DFT results

Within HSE, a pair made of Ga replacing In and Mo replacing In (GaIn–MoIn) in bixbyite In2O3 (charge +1, spin 1, on the In site with 6 O at a mean 2.18 Å and the In site with 6 O at a mean 2.19 Å, about C1 symmetry, nucleus: In with 6 O at 2.13 to 2.26 Å, 3.38 Å from the atom with the most spin) (remark: the isotropic part lacks core polarization) is found to have a principal ¹¹⁵In hyperfine value (smallest in size) of 107 MHz, a principal ¹¹⁵In hyperfine value (middle in size) of 107 MHz and a principal ¹¹⁵In hyperfine value (largest in size) of 113 MHz.